Computed values

r2SCAN meta-GGA predicts that Cu2GaAlO4 [P-3m1] has a static relative permittivity of 9.
r2SCAN meta-GGA gives ScZrNb13 [I4mm] (remark: the magnetic order is undecided) a magnetic moment per atom of 0.0 Bohr magnetons per atom.
a fit to the RPA's screening (on r2SCAN's bands) gives K2TaAsO6 [Fm-3m] a screening wave vector of 1.47 Å⁻¹.
r2SCAN meta-GGA predicts that the (100) surface plane of Sc3BiN [Pm-3m] has a surface formation energy of 0.8 J/m2.